{"formula": "Br₃KLiTl", "sg": "P2₁/m", "xc": "r2SCAN+rVV10", "electron effective mass [m₀]": 1.00}
{"formula": "fluornatrocoulsellite (AlCaF₁₄Mg₃Na₃)", "xc": "r2SCAN meta-GGA", "electron effective mass [m₀]": 0.57}
{"formula": "FeH₅Lu", "sg": "Cmcm", "xc": "r2SCAN meta-GGA", "electron effective mass [m₀]": 1.80}
{"formula": "F₆IrKNa", "sg": "P312", "xc": "r2SCAN meta-GGA", "electron effective mass [m₀]": 22.00}
{"formula": "pyrite-type magnesium ditelluride", "xc": "r2SCAN+rVV10", "electron effective mass [m₀]": 0.58}
{"formula": "Ca₈ClP₅", "sg": "I-4", "xc": "r2SCAN meta-GGA", "electron effective mass [m₀]": 1.20}
{"formula": "Cl₂IY", "sg": "C2/m", "xc": "r2SCAN+rVV10", "electron effective mass [m₀]": 1.00}
{"formula": "Mg4MnTe5", "sg": "I-4", "xc": "r2SCAN+rVV10", "electron effective mass [m₀]": 1.70}